KP2Rh2(100) slab in I4/mmm, 3.9 Å thick | MS-B86bl | vacuum work function: 4.1 eV